scalar-relativistic Hartree-Fock run on germanium–antimony neutral-atom pair in isolation, lowest electronic state found, head-on collision, by centre-of-mass energy (remark: not checked against measurements) finished: apsis of the collision at 1 eV = 2.050 Å, apsis of the collision at 3 eV = 1.910 Å, apsis of the collision at 10 eV = 1.674 Å, apsis of the collision at 30 eV = 1.421 Å, apsis of the collision at 100 eV = 1.134 Å, apsis of the collision at 300 eV = 0.898 Å
scalar-relativistic Hartree-Fock run on beryllium–copper neutral-atom pair in isolation, lowest electronic state found, head-on collision, by centre-of-mass energy (remark: not checked against measurements) finished: apsis of the collision at 1 eV = 1.699 Å, apsis of the collision at 3 eV = 1.476 Å, apsis of the collision at 10 eV = 1.169 Å, apsis of the collision at 30 eV = 0.903 Å, apsis of the collision at 100 eV = 0.667 Å, apsis of the collision at 300 eV = 0.4733 Å
scalar-relativistic r2SCAN run on chlorine–vanadium neutral-atom pair in isolation, lowest electronic state found, head-on collision, by centre-of-mass energy (remark: not checked against measurements; r2SCAN's free V atom has a configuration that isn't the lowest in CCSD(T)) finished: apsis of the collision at 1 eV = 1.619 Å, apsis of the collision at 3 eV = 1.556 Å, apsis of the collision at 10 eV = 1.408 Å, apsis of the collision at 30 eV = 1.195 Å, apsis of the collision at 100 eV = 0.921 Å, apsis of the collision at 300 eV = 0.703 Å
scalar-relativistic MP2 run on hydrogen–copper neutral-atom pair in isolation, lowest electronic state found, head-on collision, by centre-of-mass energy (remark: not checked against measurements) finished: apsis of the collision at 1000 eV = 0.1585 Å, apsis of the collision at 3000 eV = 0.0796 Å
scalar-relativistic Hartree-Fock run on nitrogen–strontium neutral-atom pair in isolation, lowest electronic state found, head-on collision, by centre-of-mass energy (remark: not checked against measurements) finished: apsis of the collision at 1 eV = 1.912 Å, apsis of the collision at 3 eV = 1.702 Å, apsis of the collision at 10 eV = 1.350 Å, apsis of the collision at 30 eV = 1.087 Å, apsis of the collision at 100 eV = 0.843 Å, apsis of the collision at 300 eV = 0.627 Å
scalar-relativistic r2SCAN run on calcium–tantalum neutral-atom pair in isolation, lowest electronic state found, head-on collision, by centre-of-mass energy (remark: not checked against measurements) finished: apsis of the collision at 300 eV = 0.839 Å, apsis of the collision at 1000 eV = 0.608 Å, apsis of the collision at 3000 eV = 0.4331 Å
scalar-relativistic r2SCAN run on aluminum–antimony neutral-atom pair in isolation, lowest electronic state found, head-on collision, by centre-of-mass energy (remark: not checked against measurements; the basis may hold a barely bound electron too tightly) finished: apsis of the collision at 3000 eV = 0.3647 Å
scalar-relativistic ωB97M-V run on niobium–rhodium neutral-atom pair in isolation, lowest electronic state found, head-on collision, by centre-of-mass energy (remark: not checked against measurements) finished: apsis of the collision at 1000 eV = 0.679 Å, apsis of the collision at 3000 eV = 0.4811 Å